- Sn₄Pd₅Ag₃Zr₄ [P4̄3m]: optB88-vdW (remark: doubtful: it includes the strain energy of another functional's geometry) energy of mixing ΔE_mix (reference states: ZrPd₂Sn and ZrAg₂Sn, both in space group Fm3̄m) -23.78 meV/atom